Calculated properties

With PBE+D2, we obtain for CuFeC₂O₆ [No. 148] (-0.75% biaxial strain in the (0001) plane) a maximum site-projected spin moment of 3.687 Bohr magnetons.

Calculations on K₃LaBr₆ [No. 225] with vdW-DF-cx (remark: doubtful) yield a harmonic average of the effective mass of holes over crystal directions of 1.905 m_0.